DFT results

r2SCAN run on underdense amorphous InGaZnO₄ of density 5.53 g/cm³, Ga atom (with a share of the trapped electrons; neighbours O at 1.81, 1.85 and 1.89 Å; nearest metal Zn at 2.59 Å; 1.56 Å from the defect) at an O vacancy (charge 0; the missing O was bonded to 1 In, 1 Ga and 1 Zn; nearest metals Ga at 1.6 Å, In at 1.8 Å, Zn at 1.9 Å, Zn at 3.1 Å and Zn at 3.1 Å) (remark: not checked against measurements; a learned potential made the glass; includes a lasting rearrangement of the glass; with the core hole its sign may differ) finished: initial-state Ga 1s binding-energy shift (relative to its element's mean in the defect-free film) = 0.03 eV, initial-state Ga 1s binding-energy shift (relative to the same atom without the defect) = -0.06 eV